Simulation summary

Compound; Space group; Case; Method; Remark; Result
CoPt2; P-62m; (10-10) surface, 6.3 Å film; HISS; doubtful; vacuum work function 5.00 eV
In2O3; #148; (11-20) surface plane, thickness t = 11.1 Å; DFT-LDA; doubtful: it includes the strain energy of another functional's geometry; surface formation energy 1.44 J m-2
WV; #129; (101) surface plane, thickness t = 8.2 Å; r²SCAN; -; mean density of states in a window of roughly ±0.2 eV centred on EF 0.742 states/eV per atom
RhSb; -; thin (001)-oriented layer, thickness t ≈ 10 Å; GGA-PBEsol; -; calculated energy band gap 0.00 eV
CdIn2SeTe3; P1; -; HSE; -; "calculated widest gap in the density of states around EF 1.673 eV; calculated E_LUMO − E_HOMO 1.673 eV"
Ga6PAs4Sb; #8; V_Ga^0 (site 1 of 6), vs. pure elements, 36 atoms/cell; r²SCAN+rVV10; -; energy of formation 2.72 eV
Zr2AlSi2; Immm; (100) surface, 5.8 Å film; r²SCAN; -; "⟨dNN⟩ 2.601 angstrom; height difference between the highest and lowest nuclei in the film 4.154 angstrom; minimum atomic pair distance r_min 2.397 angstrom"
Nb5S4; #87; -; PET-MAD-S 1.6 (machine-learned potential); -; "single-crystal elastic constant C44 80.77 GPa; ν_VRH 0.289; polycrystalline longitudinal sound velocity 5.823 km s⁻¹; aggregate shear-wave velocity VS 3.171 km s⁻¹; Debye temperature (elastic) 406.8 K"